DFT results

According to rSCAN, KRbCoF$_6$ [#216] (remark: doubtful: it includes the strain energy of another functional's geometry) has an alloy formation enthalpy from the Fm$\bar{3}$m parent compounds Rb$_2$CoF$_6$ and K$_2$CoF$_6$ of 3.994 meV per atom.